Hf$_{2}$Sb [No. 139]; r2SCAN meta-GGA; formation energy: -0.48 eV atom⁻¹